Calculated properties

Nb3WCN2 in Imm2; r²SCAN; density of states within about 0.2 eV of the Fermi level: 0.340 states/eV per atom
Mg2Pd3Sb in P-3m1, -2.4% biaxial strain in the (0001) plane; r²SCAN; density of states within about 0.2 eV of the Fermi level: 0.324 states/eV per atom; energy relative to the unstrained cell: 13.75 meV/atom; mean in-plane stress, positive in tension: -5.593 GPa
CrSnO2 in P63/mmc, +0.75% biaxial strain in the (11-20) plane; HISS; density of states within about 0.2 eV of the Fermi level: 0.079 states/eV per atom; spin polarisation near the Fermi level: -0.97 %; largest spin moment on one atom: 2.663 μB; energy relative to the unstrained cell: 1.144 meV/atom; mean in-plane stress, positive in tension: 2.288 GPa
Sr2GaAuN in P4/mmm; DFT-LDA; density of states within about 0.2 eV of the Fermi level: 0.477 states/eV per atom
AuFe2Zn in P4/mmm; revTPSS; density of states within about 0.2 eV of the Fermi level: 0.746 states/eV per atom; mean Fermi velocity: 3.143 10⁵ m/s; spin polarisation near the Fermi level: -64.06 %; largest spin moment on one atom: 2.675 μB
ScTiN in P-6m2; HSE; density of states within about 0.2 eV of the Fermi level: 0.235 states/eV per atom; shear modulus (Hill average): 95.57 GPa; Young's modulus (Hill average): 233.3 GPa; elastic constant C11: 330.9 GPa; elastic constant C12: 84.19 GPa; elastic constant C13: 37.83 GPa
Si3Te4 in R-3m; vdW-DF3-opt1 (remark: doubtful); density of states within about 0.2 eV of the Fermi level: 0.419 states/eV per atom
L12 Pt3In, -0.8% biaxial strain in the (111) plane; GGA-PBEsol; density of states within about 0.2 eV of the Fermi level: 0.733 states/eV per atom; mean Fermi velocity: 4.015 10⁵ m/s; energy relative to the unstrained cell: 2.380 meV/atom; mean in-plane stress, positive in tension: -3.118 GPa